| crystal | space group | case | functional | remark | energy of dissociatively adsorbed H2O with adjacent fragments, using the r²SCAN functional [eV] |
|---|---|---|---|---|---|
| Zr16N17 | P-1 | (104) surface | r2SCAN meta-GGA | on (104), O next to Zr, H to N | -1.67 |